MgZnSi₂O₆ orthopyroxene
functional: r2SCAN meta-GGA
me* along a: 0.44 m₀
electron effective mass along the b axis: 0.49 m₀
electron effective mass along the c axis: 0.50 m₀

Li₂MnSnO₄ [I-4m2]
functional: r²SCAN+U
conduction-band effective mass parallel to the ab plane: 0.40 m₀
electron effective mass along the c axis: 0.42 m₀

Lu₃AlO₆ [Cmc2₁]
functional: r2SCAN meta-GGA
me* along a: 0.39 m₀
electron effective mass along the b axis: 0.43 m₀
electron effective mass along the c axis: 0.46 m₀

Ba7Ca2Mn3Cr2O20 [C2/m]
functional: r²SCAN+U
electron effective mass along the b axis: 3.9 m₀

IrF₃ [R-3c]
functional: r2SCAN meta-GGA
conduction-band effective mass parallel to the ab plane: 3.4 m₀
electron effective mass along the c axis: 4.0 m₀

SrSe₂ [C2/c]
functional: r²SCAN+rVV10
me* along a: 0.094 m₀
electron effective mass along the b axis: 0.36 m₀
effective mass of electrons along the ab-plane normal: 7.1 m₀

Sr₃CaRhO₆ [R-3c]
functional: r2SCAN meta-GGA
conduction-band effective mass parallel to the ab plane: 5.7 m₀
electron effective mass along the c axis: 7.2 m₀

UHSeBr [R3m]
functional: r²SCAN+rVV10
conduction-band effective mass parallel to the ab plane: 1.7 m₀

Sb4S5Cl2 [Pnma]
functional: r²SCAN+rVV10
electron effective mass along the b axis: 0.44 m₀
electron effective mass along the c axis: 0.62 m₀
me* along a: 1.1 m₀

BaNb2Xe5F22 [Fmmm]
functional: r2SCAN meta-GGA
electron effective mass along the c axis: 1.4 m₀
electron effective mass along the b axis: 1.4 m₀
me* along a: 2.5 m₀

MgInCrS₄ [Imma]
functional: r2SCAN meta-GGA
me* along a: 0.59 m₀
electron effective mass along the b axis: 0.76 m₀
electron effective mass along the c axis: 2.9 m₀

Ag₂PdSnF₈ [P-1]
functional: r2SCAN meta-GGA
conduction-band effective mass at 3° from [1−10]: 1.6 m₀
conduction-band effective mass at 2° from [110]: 12 m₀

FeGeSbO₆ [P4₂nm]
functional: r²SCAN+U
conduction-band effective mass parallel to the ab plane: 34 m₀
electron effective mass along the c axis: 1.8 m₀

TlSc₂IO₈ [Cmmm]
functional: r2SCAN meta-GGA
me* along a: 0.25 m₀
electron effective mass along the c axis: 0.43 m₀
electron effective mass along the b axis: 0.53 m₀

KH₃P₂O₆ [P2₁/c]
functional: r2SCAN meta-GGA
electron mass 2° off the ab-plane normal: 1.5 m₀
electron effective mass along the b axis: 2.6 m₀
effective mass of electrons at an angle of 2° to the crystallographic a axis: 4.2 m₀

Rb2InTiI6 [P-1]
functional: r²SCAN+U+rVV10
effective mass of electrons at an angle of 5° to the crystallographic a axis: 1.1 m₀
effective electron mass at 21° to the b* axis: 15 m₀
electron mass 2° off the ab-plane normal: 27 m₀

CsNa₂CrH₆ [Pnnm]
functional: r2SCAN meta-GGA
me* along a: 0.72 m₀
electron effective mass along the b axis: 0.79 m₀
electron effective mass along the c axis: 0.79 m₀

RbLi₂ScSb₂ [P-3m1]
functional: r²SCAN+rVV10
conduction-band effective mass parallel to the ab plane: 0.77 m₀
electron effective mass along the c axis: 7.1 m₀

KNd(NH2)4 [C2/c]
functional: r2SCAN meta-GGA
electron effective mass along the b axis: 0.46 m₀
effective mass of electrons at an angle of 4° to the crystallographic a axis: 0.50 m₀
electron mass 4° off the ab-plane normal: 0.52 m₀

SnGe3O8 [Immm]
functional: r2SCAN meta-GGA
me* along a: 0.22 m₀
electron effective mass along the b axis: 0.26 m₀
electron effective mass along the c axis: 0.28 m₀

LaGaTe₂ [P2₁/m]
functional: r²SCAN+rVV10
electron effective mass along the b axis: 0.21 m₀
me* (4° from [001]): 0.67 m₀
me* at 4° from the (100) plane normal: 1.9 m₀

Li3Sr2MoO6 [C2/m]
functional: r²SCAN+U
electron effective mass along the b axis: 17 m₀
conduction-band effective mass at 4° from [10−1]: 33 m₀

EuClF [P4/nmm]
functional: r2SCAN meta-GGA
conduction-band effective mass parallel to the ab plane: 0.48 m₀
electron effective mass along the c axis: 0.62 m₀

Bi₅TiNbWO₁₅ [C2]
functional: r2SCAN meta-GGA
electron effective mass along the b axis: 0.72 m₀
electron effective mass along the c axis: 2.1 m₀

MnV₂Se₄ [C2/m]
functional: r2SCAN meta-GGA
me* (4° from [001]): 2.6 m₀
electron effective mass along the b axis: 5.5 m₀
me* at 4° from the (100) plane normal: 9.5 m₀

WO(P₂O₇) [Pnma]
functional: r2SCAN meta-GGA
electron effective mass along the b axis: 0.48 m₀

K₃Tl₃PbO₈ [R-3m]
functional: r2SCAN meta-GGA
conduction-band effective mass parallel to the ab plane: 0.32 m₀
electron effective mass along the c axis: 0.50 m₀

Na4CeY3Se8 [R-3m]
functional: r²SCAN+rVV10
conduction-band effective mass parallel to the ab plane: 0.60 m₀
electron effective mass along the c axis: 0.78 m₀

ErYMgS₄ [Imma]
functional: r2SCAN meta-GGA
me* along a: 0.47 m₀
electron effective mass along the c axis: 0.48 m₀
electron effective mass along the b axis: 0.48 m₀

CaSiO₃ [P2₁/c]
functional: r2SCAN meta-GGA
me* at 27° from the (100) plane normal: 0.46 m₀
electron effective mass along the b axis: 0.47 m₀
conduction-band effective mass at 5° from [10−1]: 0.49 m₀

Ba₂MnS₃F₂ [Pnma]
functional: r2SCAN meta-GGA
me* along a: 4.3 m₀
electron effective mass along the c axis: 26 m₀

C5H9NO4 [Ibam]
functional: r²SCAN+rVV10
me* along a: 4.4 m₀
electron effective mass along the b axis: 13 m₀
electron effective mass along the c axis: 13 m₀